First-principles data

Q: What does HSE06 on r²SCAN geometries give for an O atom (bonded to 1 In and 2 Ga; to 2 In and 2 Ga without the defect; 2.34 Å from the defect) at interstitial H (charge -1; as a hydroxyl; nearest metals Zn at 2.2 Å, Zn at 2.3 Å, Ga at 2.4 Å, In at 2.7 Å and In at 3.0 Å) in InGaZnO$_4$ in the amorphous phase (remark: such values missed their lab check; a learned potential made the glass; it may ionize in a larger cell; metals trap two of the electrons, and in HSE06 such forms are almost never as stable as charge +1; includes a lasting rearrangement of the glass; the sign means little, as η is near 1)?
A: The quadrupole coupling C_Q of ¹⁷O is 4.23 MHz.